First-principles data

TiN(111)/orthorhombic Hf0.5Zr0.5O2/TiN(111) stack with 5.6 additional O atoms per nm², Hf atom (bonded to 6 O at 2.01 to 2.31 Å and 1 F at 2.08 Å; bonded to the added F; 2.7 Å into the orthorhombic Hf0.5Zr0.5O2 from the electrode's outer plane that the polarization points towards) at F on O's site (3.8 Å into the orthorhombic Hf0.5Zr0.5O2 from the electrode's outer plane that the polarization points towards) in a stack | r²SCAN ΔSCF (remark: atoms' shifts narrowly missed their lab check; one small model of the interface; the oxide has a head-to-head domain wall; a final state screened by an electron from the metal, up to 1 eV under the poorly screened one; the oxide's binding energies are probably too high) | ΔEB(Hf 4f) relative to HfF4 vapor (solid referred to the Fermi level, vapor to the vacuum level): -8.21 eV